Computed values

Zr2TiN3 in P2/m | r²SCAN+rVV10 | electronic density of states near the Fermi level (within about 0.4 eV): 0.368 states/eV per atom
W4MoN5 in P-6m2, +3% uniaxial strain along [0001], other dimensions held | DFT (PBEsol) | electronic density of states near the Fermi level (within about 0.2 eV): 0.583 states/eV per atom | strain energy per atom: 19.21 meV per atom | tension-positive uniaxial stress: 19.81 GPa